First-principles data

ordered W0.5Mo0.5Te2 [#51] was studied in r²SCAN+rVV10 (remark: doubtful), where its me* equals 0.48 m0.